Simulation summary

1. La4IrZn in F-43m: DFT-r2SCAN electric field gradient (EFG) V_zz at zinc nuclei 0.23 ×10²¹ V/m², Zn quadrupolar asymmetry parameter η_Q 0.00, abs(C_Q) for Zn 0.671 MHz, highest Zn NQR frequency 0.201 MHz
2. Ru3NiSb8 in P2/m: DFT-r2SCAN spontaneous magnetization 0.028 T, spin polarization ratio at the Fermi level 44 %
3. IrZnF6 in R-3: DFT-r2SCAN elastic stiffness C15 2.7 GPa
4. Cu6Ni6Ca in Immm: DFT-r2SCAN absorption cross section per particle volume (C_abs/V) for a small sphere immersed in water, 400 to 700 nm 18 μm²/μm³, absorption cross section per particle volume (C_abs/V) for a small sphere immersed in water, 700 to 1350 nm 4.9 μm²/μm³
5. Ga5In2 in C2/m: DFT-r2SCAN calculated E_gap 0.00 eV
6. C6H16N6O10Zn in C2/c: r2SCAN+rVV10 electron effective mass 10.00 m0
7. HgGdFrS3 in Cmcm: r2SCAN+rVV10 E(VB) − E(VB−1) in the spin channel of the valence-band maximum 0.00 eV
8. Ge in I4/mmm: DFT-HSE06 calculated E_gap 0.20 eV
9. huntite-type TbAl3B4O12: DFT-r2SCAN average QTAIM atomic volume of Tb 13.6 Å³, average QTAIM atomic volume of Al 3.2 Å³, average QTAIM atomic volume of B 1.4 Å³, average QTAIM atomic volume of O 12.6 Å³
10. Au2CaBaAs2 in P-3m1: DFT-r2SCAN Fermi-level DOS including spin-orbit effects 0.04 per eV per atom
11. ZrAgKTeSeS in P21/m: r2SCAN+rVV10 occupied S 3p band center relative to the valence band maximum -3.31 eV
12. Ir9Ru2Co in P4/mmm: DFT-r2SCAN (remark: metallic, and in good metals electrons carry most of the heat) bulk modulus divided by modulus of rigidity 1.54, longitudinal sound velocity v_L 5.74 km/s, shear wave velocity 3.38 km/s, mean sound velocity v_m 3.75 km/s, Θ_D 465 K, theoretical minimum κ_L 1.2 W m⁻¹ K⁻¹